DFT results

crystal; symmetry; method; imaginary part of the dielectric constant due to interband transitions at 3 eV; imaginary part of the dielectric constant due to interband transitions at 5 eV
Au3 La1 Sn1; Cmcm, No. 63; r2SCAN meta-GGA; 8.9; 6.7